Simulation summary

[RPBE//r2SCAN+rVV10] Si(001)-(2×1), bare except at the reaction site, reaction BCl* → B* + Cl* (decomposition of an adsorbed fragment; the group's Cl moves to a surface Si atom that is two bonds from its site) bridging the two atoms of one dimer (Si and Si), 2.36 nm² surface cell (remark: r2SCAN+rVV10 missed its lab check on barriers): forward activation energy = 1.21 eV, activation energy for the back reaction = 0.60 eV
[r2SCAN+rVV10] (101) surface of α-cristobalite SiO2 with a single-silanol density of 4.9 nm⁻², etch step (*O)3Ge(OH) + HF(g) + H2O(g) → (*O)3GeF + H2O(g) + H2O(g) (HF replacing OH, with H2O as the proton's relay; Ge in place of the reacting Si atom), 1.63 nm² surface cell (remark: this method missed its lab check on barriers; a lower path may exist): activation barrier relative to the adsorbed reactants = 0.66 eV, ΔE‡ measured from the separated reactants = -0.70 eV, reverse barrier height measured from the adsorbed product state = 0.50 eV, overall Ea (max. rise from any state to a later one, incl. desorption) = 1.27 eV
[HSE06-D3(BJ)//r2SCAN+rVV10] (100) surface of Si0.5Ge0.5 whose dimers each carry OH on silicon and H on germanium, on alternate sides of the row, etch step (*Ge)(*GeH)(*Si)Si(OH) + HBr(g) → (*Ge)(*GeH)SiBr(OH) + *SiH (HBr breaking the Si-Si back bond), attack on the 2.36 Å bond of Si, initial distances to O, Si, Ge and Ge of 1.66, 2.36, 2.40 and 2.47 Å respectively, 1.22 nm² slab cell (remark: r2SCAN+rVV10 missed its lab check on barriers; a lower path may exist; one random arrangement of the alloy; other bonds change too): activation barrier relative to the adsorbed reactants = 1.26 eV, ΔE‡ measured from the separated reactants = 0.76 eV, energy barrier for the reverse reaction = 1.39 eV
[r2SCAN+rVV10] OH/NH-terminated β-Si3N4(0001) (6.0 OH/nm², 6.0 NH/nm²), etch step (*N)2(*NH)Si(OH) + H2O(g) → (*N)2Si(OH)2···*NH2 (H2O adding across the Si-N back bond (to *NH), with a neighbouring group of the surface as the proton's relay), 1.50 nm² surface cell (remark: this method missed its lab check on barriers; the surface is metastable, as it has a lower form): activation barrier relative to the adsorbed reactants = 1.81 eV, ΔE‡ measured from the separated reactants = 1.17 eV, energy barrier for the reverse reaction = 0.28 eV